Computed values

At the HSE06@PBE level, GaAl5N6 (P31m) shows a calculated smallest direct gap of 4.947 eV.
According to GLLB-SC, a nanosheet of ScSbSeTe2 has a calculated smallest direct gap of 1.463 eV.
According to GGA-PBEsol, K2Ag2SeTe (P4mm) (under uniaxial strain of +2.4% in the [001] direction) has a calculated smallest direct gap of 0.434 eV.
At the LDA level, Mg2Cd3STe4 (Cm) (under uniaxial strain of -2.4% in the [010] direction) shows a calculated smallest direct gap of 0.882 eV.
According to GGA-PBEsol, LiCuGa2Se4 (I-4) has a calculated smallest direct gap of 0.892 eV.
According to r²SCAN, Sb2O5 (P21/c) (+1.6% biaxial strain in the (100) plane) has a calculated smallest direct gap of 0.903 eV.
According to PBE0@PBE, Cd6SeSTe4 (P3) (under uniaxial strain of -2.4% in the [1-100] direction) has a calculated smallest direct gap of 1.718 eV.
At the LDA level, TiSn2S6 (P-3m1) shows a calculated smallest direct gap of 0.503 eV.
According to PBE0@PBE, Zn2InAl3O8 (R-3m) has a calculated smallest direct gap of 5.442 eV.
Measurements on unstrained WO3 (P21/c) find a smallest direct gap of 3.5 eV (direct optical gap, photoelectrochemical). According to HSE06@PBE, h-WO3 (P6/mmm) (under uniaxial strain of -0.8% in the [0001] direction) has a calculated smallest direct gap of 2.951 eV.
According to HSE, a nanosheet of MoSe2 (uniaxial ΔL/L0 = +2% along the in-plane direction orthogonal to a shortest lattice vector) has a calculated smallest direct gap of 1.959 eV.
At the r²SCAN+D3(BJ) level, Al2SeS (P-6m2) (+2.25% biaxial strain in the (0001) plane) shows a calculated smallest direct gap of 2.484 eV.